| Crystal | Symmetry | Theory | Reflectivity at 450 nm [%] | Reflectivity at 550 nm [%] | Reflectivity at 633 nm [%] | Reflectivity at 650 nm [%] |
|---|---|---|---|---|---|---|
| rhombohedral TiCrN2 | No. 166 | DFT (r2SCAN) | 34 | 30 | 39 | 41 |